GGA-PBE run on KNaGa2O4 in C2/m, #12 finished: calculated energy gap = 3.15 eV
HSEsol run on ordered W0.25Mo0.75O3 in Pm, #6 finished: calculated energy gap = 2.59 eV
HSE06@PBE run on WMo3Te8 in Pmm2, +1% uniaxial strain along [100], other dimensions held finished: calculated energy gap = 1.10 eV
revTPSS run on GeZrO4 in P4/mmm, #123 finished: calculated energy gap = 0.00 eV
PW91 run on Fe2Pt3 in R-3m, spins alternating (11-20) planes finished: calculated energy gap = 0.00 eV
PW91 run on Pb2ZrSnO6 in Pmm2, #25 finished: calculated energy gap = 2.25 eV
MS2 run on Hf2ZrTiO8 in Pm, #6 finished: calculated energy gap = 3.49 eV
HSE03 run on ordered In0.5Sc0.5N in P3m1, #156 finished: calculated energy gap = 2.41 eV
GGA-PBEsol run on Au8O3S in P-42m, +1.6% biaxial strain in the (001) plane finished: calculated energy gap = 0.43 eV
GGA-PBEsol run on cubic LAO finished: calculated energy gap = 3.38 eV [observed: LaAlO3 (perovskite, R-3c): band gap = 5.6 eV]
GGA-PBE run on TiNb2Mo5 in Cm, -2.4% biaxial strain in the (001) plane finished: calculated energy gap = 0.00 eV
GGA-PBEsol run on InNiBr3 in Pnma, #62 finished: calculated energy gap = 0.00 eV
DFT-LDA run on SnPtS4, isolated sheet, -1% biaxial strain in its plane finished: calculated energy gap = 1.09 eV
r2SCANh run on Sc3InGa2N6 in P3m1, #156 finished: calculated energy gap = 2.14 eV
optB86b-vdW run on Ga8Te3Se3S2 in Cm, #8, +4.5% uniaxial strain along [010] finished: calculated energy gap = 0.27 eV
DFT-LDA run on SnI2, sheet finished: calculated energy gap = 2.01 eV